*CH<sub>2</sub>C(CH)C(CH<sub>2</sub>)O → *CH<sub>2</sub>C(C)C(CH<sub>2</sub>)O + *H over Ru(10-11)
functional: r2SCAN+rVV10//rev-vdW-DF2
remark: not checked against measurements
reaction energy (each species adsorbed separately): -0.51 eV